DFT results

We ran r²SCAN on NaBa2Y3Ag3Te9 (Cmcm) and found that its enthalpy of formation is -1.33 eV per atom.
When Al4CRbScSe6 (F-43m, cubic) is calculated with r2SCAN+rVV10, the enthalpy of formation is -1.17 eV per atom.
We ran r²SCAN on AgO5SbSi (Pnna, orthorhombic) and found that its enthalpy of formation is -1.82 eV per atom.
When TlAlW2O8 (P-3m1) is calculated with r2SCAN+rVV10, the enthalpy of formation is -2.36 eV per atom.
We ran r2SCAN+rVV10 on BaCuGeO (I4/mmm, tetragonal) and found that its enthalpy of formation is -1.34 eV per atom.
We ran HSE06 on Cu2Se4SiZn (I-4, tetragonal) and found that its enthalpy of formation is -0.56 eV per atom.
We ran r²SCAN on Ba4HNb9O16 (Cmmm, orthorhombic) and found that its enthalpy of formation is -2.69 eV per atom.
We ran r²SCAN on α-GaLiO2 and found that its enthalpy of formation is -2.18 eV per atom.